Compound  Space group  System  experimental value  Method  Result
MnGa2GeN4  I-42m  temperature: 300  -  Boltzmann equation in r2SCAN+rVV10  mean width of the phonons, as a share of their frequency, at 300 K by the Boltzmann equation in r2SCAN 0.41 %; share of the lattice thermal conductivity that is tunnelling between modes at 300 K by the Boltzmann equation in r2SCAN 0.22 %
HfTi3O8  P2  -  -  DD-r2SCANH with spin-orbit coupling  excess of the least direct gap over the band gap by DD-r2SCANH 0.00 eV
Ni4Ta2O9  P-3c1  -  -  r2SCAN+U  largest atomic moment 1.70 μB; magnetisation 0.00 T; lead of parallel spins over the best other order -7 meV per magnetic atom
BeAl2SiAs4  I-4  -  -  DFT-r2SCAN  net magnetic moment 0.0 μB per atom
MnZnAl3Sb3Te2  R3m  -  -  r2SCAN+rVV10  volume 29 Å³ per atom
Cs3(P2O2F10)(PF6)  P-1  (2-10) facet  -  r2SCAN+rVV10  surface energy 0.2 J/m²
Ga2Te5 (digallium pentatelluride)  Cmc21  temperature: 600, bands: hse06, carriers: holes, doping: 19  -  strained cells' levels (r2SCAN, without spin-orbit coupling)  holes' deformation potential 1.9 eV
B2 HfPt  Pm-3m  -  -  DFT-r2SCAN  density 17.07 g/cm³; energy above competing phases 211 meV/atom; states at Fermi level 0.70 per eV per atom
MgVO2  P4/mmm  temperature: 300, mass of: V, mass: 24.3  -  Boltzmann equation in PET-OMat, on a structure that the potential relaxed and DFT didn't, with V's mass set to 24.3  mean lattice thermal conductivity at 300 K by the Boltzmann equation in a learned potential, with one element's mass changed 30.01 W/(m K); lattice thermal conductivity in its best direction at 300 K by the Boltzmann equation in a learned potential, with one element's mass changed 31.91 W/(m K); lattice thermal conductivity in its worst direction at 300 K by the Boltzmann equation in a learned potential, with one element's mass changed 26.20 W/(m K); ratio of the best direction's lattice thermal conductivity to the worst's at 300 K by the Boltzmann equation in a learned potential, with one element's mass changed 1.22; mean lattice thermal conductivity with one isotope of each element at 300 K by the Boltzmann equation in a learned potential, with one element's mass changed 31.35 W/(m K); mean width of the phonons, as a share of their frequency, at 300 K by the Boltzmann equation in a learned potential, with one element's mass changed 1.04 %
NaCa2SbO  P4/mmm  -  -  r2SCAN+rVV10  formation energy -1.9 eV per atom
ScZr3Ru4  Im-3m  (321) surface  -  DFT-r2SCAN  surface energy 2.5 J/m²
NaTl2AgMo9Se11  Cc  -  -  DFT-HSE06  calculated least direct gap 1.53 eV; density 7.01 g/cm³; energy above competing phases 5 meV/atom
anatase-type stannic oxide  -  (101) facet  SnO2 (P42/mnm): ionisation energy = 8.6 eV  DFT-r2SCAN  ionization potential 7.8 eV
GaAl5Te9  Cm  -  -  DFT-r2SCAN  bulk modulus 26 GPa
Ca2HfSnN4  C2/m  (101) surface  -  r2SCAN+rVV10  ionization potential 3.7 eV
zinc-blende technetium mononitride  -  -  -  HSE06+D3  calculated band gap 0.2 eV
K2Cu3S2I  R-3m  -  -  r2SCAN+rVV10  formation energy -0.8 eV per atom
cubic hafnium tungstate  -  -  -  r2SCANh  net magnetic moment 0.0 μB per atom
Y3Ga4Se  R-3m  (0001) facet  -  DFT-r2SCAN  surface energy 1.1 J/m²
MgFe2PdO6  R3  -  -  r2SCAN+U  largest atomic moment 3.93 μB; magnetisation 0.00 T; lead of parallel spins over the best other order -158 meV per magnetic atom
Zr3Te4  R3m  -  -  r2SCAN+rVV10  volume 27 Å³ per atom
Na4CdP2  P21/m  -  -  G₀W₀@r2SCAN  complexity factor of the electrons by G0W0 1; electron mass by G0W0, in the lightest direction 0.10 mₑ; electron mass by G0W0, in the heaviest direction 0.24 mₑ; assured complexity factor of the electrons by G0W0 1; assured density-of-states mass of the electrons by G0W0 0.15 mₑ
SiBC2  P-4m2  -  -  DFT-r2SCAN  volume 9 Å³ per atom
ZnBe4Te5  I-4m2  temperature: 300  -  Boltzmann equation in PET-MAD, on a structure that the potential relaxed and DFT didn't  mean lattice thermal conductivity at 300 K by the Boltzmann equation in a learned potential 27.57 W/(m K); lattice thermal conductivity in its best direction at 300 K by the Boltzmann equation in a learned potential 32.34 W/(m K); lattice thermal conductivity in its worst direction at 300 K by the Boltzmann equation in a learned potential 18.04 W/(m K); ratio of the best direction's lattice thermal conductivity to the worst's at 300 K by the Boltzmann equation in a learned potential 1.79; mean lattice thermal conductivity with one isotope of each element at 300 K by the Boltzmann equation in a learned potential 32.85 W/(m K); mean width of the phonons, as a share of their frequency, at 300 K by the Boltzmann equation in a learned potential 0.47 %